Compound; Case; Theory; Remark; Average distance from Zn to its nearest neighbors [angstrom]; Smallest interatomic separation between Zn and its nearest neighbors (NN) [angstrom]; d_max(Zn–NN) [angstrom]; off-site displacement of the zinc atom [angstrom]; Average bond length of the replaced host atom before doping [angstrom]; Average linear lattice strain if the cell were allowed to relax [%]
4H-SiC (space group P6₃mc) in which Zn replaces 2.78% of the C atoms (1.3×10²¹ cm⁻³); periodic array of neutral dopants, hexagonal site next to 4 Si, undoped r2SCAN lattice, site symmetry 3m; r²SCAN; "not checked against measurements; another form is close in energy, and other methods may prefer it"; 2.150; 2.117; 2.161; 0.08; 1.886; 0.679